DFT results

According to PBE, fcc Au has a N(E) within ~0.2 eV of EF of 0.281 states/eV per atom, a Fermi-surface average of vF of 13.49 10⁵ m/s, a modulus of rigidity (Hill average) of 21.07 GPa, an E_VRH of 59.97 GPa, an elastic stiffness c11 of 142.3 GPa and an elastic stiffness c12 of 124.1 GPa. When it is measured, the shear modulus is 28 GPa (hard), the Young's modulus is 80 GPa (fcc, 293 K), the C11 is 186 GPa (single crystal, 298 K, adiabatic) and the C12 is 157 GPa (single crystal, 298 K, adiabatic).
At the PBE level, Cu3Au-type Ni3Mn shows a N(E) within ~0.2 eV of EF of 1.007 states/eV per atom, a spin polarization ratio near the Fermi energy of 8.05 % and a largest local magnetic moment (spin contribution) of 3.039 μ_B. When Ni3Mn (Pm-3m) is measured, the ordered moment is 3.2 μB (for Mn, ordered alloy).
According to PBE, Ti3Co3GeSi2 (P-6) (under uniaxial strain of +2.4% in the [1-100] direction) has a N(E) within ~0.2 eV of EF of 0.823 states/eV per atom.
According to SCAN, SnPbZrNbO6 (Imm2) (under uniaxial strain of +3% in the [100] direction) has a N(E) within ~0.2 eV of EF of 0.247 states/eV per atom.
According to PBEsol, FePdNi2 (P4/mmm) has a N(E) within ~0.2 eV of EF of 0.791 states/eV per atom, a spin polarization ratio near the Fermi energy of -61.90 % and a largest local magnetic moment (spin contribution) of 2.987 μ_B.
According to LDA, an atomically thin sheet of AuC12 has a N(E) within ~0.2 eV of EF of 0.101 states/eV per atom.
According to PBE, an atomically thin sheet of BiTaSe4 has a N(E) within ~0.2 eV of EF of 0.299 states/eV per atom.
According to PBEsol, Bi2RuScO6 (R3) has a N(E) within ~0.2 eV of EF of 0.428 states/eV per atom, a spin polarization ratio near the Fermi energy of -90.79 % and a largest local magnetic moment (spin contribution) of 0.736 μ_B.
At the rev-vdW-DF2 level, HfZr2TiN4 (C2/m) (+2% uniaxial strain along [001]) shows a N(E) within ~0.2 eV of EF of 0.382 states/eV per atom.
According to r2SCAN, WCrSi4 (Cmmm) (+0.8% biaxial strain in the (001) plane) has a N(E) within ~0.2 eV of EF of 0.076 states/eV per atom.
According to r²SCAN+rVV10, HfWCSi (R3m) ((0001) biaxial strain, ε∥ = +1.6%, ε⊥ = 0) has a N(E) within ~0.2 eV of EF of 0.217 states/eV per atom and a Fermi-surface average of vF of 3.585 10⁵ m/s.
According to PBEsol, NaAg4Bi2 (R-3m) (on the lattice of NaAg4Sb2) has a N(E) within ~0.2 eV of EF of 0.288 states/eV per atom.